Simulation summary

BaFe2O6 in P-31m by r2SCAN (remark: not the ground state; doubtful) → ΔEf -1.7 eV per atom
GaZr2Si2 in C2/c by PBEsol → DOS within ~0.2 eV of EF 0.474 states/eV per atom, VRH shear modulus G 59.34 GPa, aggregate Young's modulus Y (VRH) 155.8 GPa, Poisson's ratio νH in the Hill approximation 0.313, polycrystalline longitudinal sound velocity 5.948 km/s, transverse acoustic velocity vT in polycrystalline form 3.106 km/s